Computed values

crystal	symmetry	case	functional	remark	result
Ru adatom on Ru/Si-terminated Pnma Ru2Si(010)	-	bulk-terminated surface	RPBE	not checked against measurements; its lowest form is Ru on Si's site plus Si adatom; this ideal face wouldn't be stable in equilibrium	effective formation energy (stoichiometric bulk reference, 300 °C) 1.22 eV
ZrO2	P42/nmc	Se on O's site	r²SCAN with HSE06 band edges	the host's gap may be too narrow; the carriers probably lie mostly on the host's atoms	(0/+2) thermodynamic transition level above the valence band edge 2.70 eV; (0/+2) thermodynamic transition level below the conduction band edge 3.01 eV
iPr-dad adsorbed on Ni/Si-terminated NiSi(111)	-	iPr-dad: 1,4-diisopropyl-1,4-diazabutadiene	rev-vdW-DF2	the surface itself rearranges	change in zero-point vibrational energy (ZPVE) upon adsorption 0.05 eV; q_ads (Bader) -2.47 e; Δφ on adsorption at 1.54 nm² per adsorbate -0.87 eV; wavenumber of the stiffest harmonic adsorbate mode 3016 cm^-1
amorphous InGaZnO4	-	Ga atom (bonded to 4 O; to 5 O without the defect; 2.41 Å from the defect) at an O vacancy (charge 0; the missing O was bonded to 2 Ga and 2 Zn; nearest metals Ga at 1.4 Å, Zn at 1.6 Å, Zn at 2.3 Å, Ga at 2.4 Å and Zn at 3.5 Å)	HSE06 on r²SCAN geometries	such values missed their lab check; a learned potential made the glass	⁷¹Ga NMR quadrupolar coupling parameter C_Q 19.5 MHz
diamond cubic Si	-	Cu substitutional, charge 0, spin 1/2, about Cs symmetry, nucleus: Si with 4 Si at 2.34 to 2.36 Å, 2.34 Å from the atom with the most spin, mean of 2 alike	DD-PBE0 on HSE06 geometries	not the lowest state that a search found; not HSE06's ground state; may be spin-contaminated; sensitive to the k-mesh	atomic spin population (Voronoi partitioning) 0.034 electrons
2H-MoS2:P (P63/mmc, [P] = 3.7×10²⁰ cm⁻³, 1% of S sites)	-	bulk layered host at its undoped r2SCAN+rVV10 lattice constants, regularly spaced neutral dopants, without spin-orbit effects	LAK on r²SCAN+rVV10 geometries	the same calculation in HSE06 missed its lab check	optical (conductivity) effective mass of holes in the c direction (undoped host, RBA, same carrier density) 0.886 m_0; conductivity effective mass perpendicular to c for the undoped host with rigid bands at the same hole concentration 0.736 m_0
amorphous Al2O3 with 7.2×10¹⁴ OH/cm²	-	reaction C2H5O* + H2 → C2H6O + H* at a full inhibitor layer of iodoethane (bound by EtI + H* → C2H5* + HI; 4.5 per nm²), 1.11 nm² supercell, gas pressure 10 Pa	transition-state theory on optB88-vdW//r²SCAN+rVV10	r2SCAN+rVV10 missed its lab check on layers' densities and losses; a lower path may exist; one patch of a glass that a learned potential made; the slab has a lower form	log10 of the net rate per site in s⁻¹ at 150 °C, ignoring competing reactions -19.1; log10 of the net rate per site in s⁻¹ at 250 °C, ignoring competing reactions -14.4; log10 of the net rate per site in s⁻¹ at 350 °C, ignoring competing reactions -11.6; log10 of the net rate per site in s⁻¹ at 450 °C, ignoring competing reactions -9.7
the aqueous cleavage of the Si-Cl bond of SiH2(SiH3)-Cl (a cluster model of silicon after a halogen's etch) by water (helped by HF)	-	3 further explicit waters, etchant at 1 mol/L, associative path	ωB97M-V/SMD//B3LYP-D4	this method missed its lab check; rough, as its top isn't a saddle	gas-phase electronic energy component of the Gibbs free energy of activation at 25 °C 19.1 kJ/mol; ΔΔG‡_solv (continuum model, 25 °C) -34.4 kJ/mol; ZPE correction to the activation free energy at 25 °C 3.3 kJ/mol; thermal enthalpy contribution to the Gibbs free energy of activation at 25 °C 3.9 kJ/mol; entropic component of the activation free energy (−TΔS, 25 °C) 41.6 kJ/mol
α-cristobalite SiO2(101) surface with 4.9 single silanol groups per nm²	-	band of the bend of OH bonded to Hf and Si (mixed with the Si-O stretch of O bonded to Hf and Si; 2 modes per cell) at the reacting site after the step O-HfCl3* + NH3 → O-HfCl2(NH2)* + HCl (earlier: HfCl4 binds at O-H and loses Cl as HCl), 1.6 nm² per periodic cell	rev-vdW-DF2	such values missed their lab check in r2SCAN+rVV10; the product may have lower forms	intensity-weighted band center in the harmonic approximation 1013 cm^-1
beta-SiC	-	Pt dopant on a Si site, +2 charge state, 1 × 10²⁰ defects per cm³, excluding phonon scattering by free carriers	PBEsol (partly with r²SCAN force constants) + T-matrix and Boltzmann transport	the same calculation in r2SCAN missed its lab check on dopants that give free carriers; the defect's scattering is probably a little low; from a small supercell, whose images affect the defect strongly	κ_L at 200 K 187 W/m·K; κ_L at 400 K 132 W/m·K; κ_L at 600 K 101 W/m·K
isolated Cu adatom on Rh(111) under 3% biaxial tensile strain	-	-	r²SCAN+rVV10	not checked against measurements; the slab's magnetism may be an artefact	E_a for hopping along the fast-diffusion direction 0.123 eV
interstitial of Mo within the atomic layer of unsupported monolayer 2H-MoSSe (Janus)	-	-	rev-vdW-DF2	the same atoms are lower as another defect; not checked against measurements	formation energy of the neutral defect relative to bulk bcc Mo 4.40 eV